DFT results

[HSE] HfNi2B2 (I4/mmm), (100) surface, 5.1 Å film: work function = 4.25 eV
[r²SCAN] tetragonal MgIn8(0 0 1) (I4/mmm), film 4.9 angstroms in thickness (remark: doubtful): work function = 4.26 eV
[HSE] cubic RhPtGe(1 1 0) (F-43m), film 6.1 angstroms in thickness: work function = 5.28 eV
[HISS] monoclinic CoPdNi(1 0 0) (C2/m), film 10.6 angstroms in thickness: work function = 4.41 eV
[v2-sregTM] YbPt2B (P6222), (11-20) surface, 3.6 Å film (remark: doubtful): work function = 3.74 eV
[GGA-PBEsol] W2SeTe3, Sb substituting for Te (site 1 of 3) in a sheet, 1 in 18 (remark: doubtful): work function = 4.63 eV
[HSE] Cu3Ge (Pm-3m), (311) surface, 11.0 Å film: work function = 4.41 eV; vs experimental value: Cu3Ge (ε1 (orthorhombic), Pmmn): work function 4.47 eV (film, epitaxial on c-plane sapphire, twinned, average over surface, KPFM)
[r²SCAN] orthorhombic WRh3(0 0 1) (Pmmn), film 9.5 angstroms in thickness: work function = 4.95 eV
[r2SCAN+D3(BJ)] SrAu2Zn2 (I4/mmm), (100) surface, 4.2 Å film (remark: doubtful: the k-mesh, or the interpolation on it, may be too coarse): work function = 3.42 eV
[r2SCAN+SOC] rhombohedral Ba4Zn2In(10-11) (R-3m), film 4.9 angstroms in thickness: work function = 2.03 eV
[GGA-PBEsol] rhombohedral LaNiAl4Ge2(10-10) (R-3m), film 3.6 angstroms in thickness: work function = 4.29 eV
[r2SCAN+SOC] monoclinic Zr4ZnIn(1 1 0) (C2/m), film 14.5 angstroms in thickness: work function = 3.73 eV
[r2SCAN+D3(BJ)-ATM] orthorhombic OsOF3 (Cmcm), 2D sheet, layer number N = 1: work function = 7.92 eV
[vdW-DF3-opt2] Rh2Pt5 (C2/m), (100) surface, 8.6 Å film: work function = 5.30 eV
[SOGGA] trigonal Hf3TiAs4(11-20) (P3m1), film 5.6 angstroms in thickness: work function = 4.11 eV
[LDA] Zr5Ti4Ir4 (I4/m), (110) surface, 22.4 Å film: work function = 3.11 eV
[GGA-PBEsol] trigonal Zr2CuZn6(10-10) (P-3m1), film 9.3 angstroms in thickness: work function = 3.90 eV
[HSE] rhombohedral Ir4Ni(0001) (R-3m), film 10.7 angstroms in thickness: work function = 5.61 eV
[SOGGA] tetragonal Ir4CuAl5(1 1 0) (P4/mmm), film 4.2 angstroms in thickness: work function = 4.99 eV
[r²SCAN] orthorhombic Sb4Se3Te3(0 1 0) (Immm), film 9.1 angstroms in thickness: work function = 4.32 eV
[r2SCAN+SOC] TaWS3Se, P substituting for S (site 1 of 3) in a sheet, substitution level 1/18 (remark: doubtful): work function = 5.69 eV
[GGA-PBEsol] monoclinic WPt3Ni(0 1 0) (C2/c), film 13.7 angstroms in thickness: work function = 5.35 eV
[HSE] monoclinic TaPt2Se3Te3(0 1 0) (Cm), film 3.8 angstroms in thickness: work function = 5.64 eV
[vdW-DF-cx] VMo4Si3, (101)-cut slab, ~11 Å thick, indexed on the ordered crystal's axes: work function = 4.24 eV
[r2SCAN+D3(BJ)-ATM] tetragonal Ti2Mo2Ru(1 1 0) (I4/mmm), film 8.7 angstroms in thickness: work function = 4.48 eV
[HSE] monoclinic Ni2AlP(0 1 0) (P21/c), film 10.9 angstroms in thickness: work function = 4.79 eV
[r²SCAN] InSb, (110)-cut slab, about 8 Å thick, with arsenic in place of the outermost antimony: work function = 4.89 eV
[r²SCAN] tetragonal Sc2Pd2Sn(1 0 0) (P4/mbm), film 15.0 angstroms in thickness: work function = 3.45 eV
[vdW-DF3-opt1] monoclinic AuAsTe(1 0 0) (C2/m), film 11.5 angstroms in thickness (remark: doubtful): work function = 4.59 eV
[r²SCAN] Au5Al, (10-10) film, about 13 Å thick ({11-20} on the underlying hexagonal axes), with Cu for the outermost Au: work function = 4.81 eV
[HSE12] CoSn4 (I41/acd), (110) surface, 4.3 Å film: work function = 4.48 eV
[LDA] monoclinic CoNiSi2(1 0 0) (P21), film 13.2 angstroms in thickness: work function = 5.07 eV